mBEEF gives a neutral Mn interstitial in InMnVF6 (P312) (27-atom cell) a M_tot per cell of 28 μB and a largest single-site spin moment (m_max) of 4.649 μB. r2SCAN meta-GGA predicts that a Hf atom occupying a Ga lattice site in wolframite-type TaGaO4 (doped with 12.5% hafnium) has an a-axis length of 4.629 Å, a lattice parameter b of 5.592 Å, a c-axis lattice parameter of 5.007 Å, a doped-site bond distance d_avg, averaged over the 6 nearest neighbours of 2.072 Å and a per-atom volume change ΔV/V0 of 1.892 %. DFT (PBEsol) predicts that AgPdYMg (#216) has an atomic volume of 19 Å^3/atom. DFT (PBEsol) predicts that Te substituting for Se in TiSe (P-6m2) (1 in 18) has a ΔE_sub of 1.4 eV. HSE06 hybrid DFT gives the (100) surface of Zr3Cr2N5 (C2/m) (13.1 Å film) a calculated band gap of 0.0 eV. SevenNet-0 (machine-learned potential) predicts that a Mo atom occupying a Mn lattice site in AlCo4Mn2Ge (#166) (substitution level 1/8) has a ΔE_sub of 0.7 eV. SCAN+rVV10 gives SnGa3Mg4Sr4 (#6) (remark: doubtful: it includes the strain energy of another functional's geometry) a ΔHf of -0.4 eV atom⁻¹. HSE06+D3(BJ) gives an isolated sheet of Mo3TaS4Se4 (#6) (1-layer) (remark: doubtful) a work function of 5.7 eV. HSE12s predicts that the (110) surface of FeRh2In (Fm-3m) (8.7 Å film) has a calculated band gap of 0.0 eV. DFT (PBEsol) gives the (100) surface of SrS3 (Aea2) (6.7 Å film) a calculated band gap of 1.0 eV. optB88-vdW gives the (010) facet of Bi4In2Ba3 (#12) (7.4 Å thin film) (remark: doubtful: it includes the strain energy of another functional's geometry) an E_surf of 0.6 J m-2. DFT (PBEsol) predicts that S substituting for Cl in Rb2MnHgCl6 (I4/mmm) (1 in 18) (remark: not the ground state) has a M_tot per cell of 14 μB and a largest single-site spin moment (m_max) of 4.060 μB.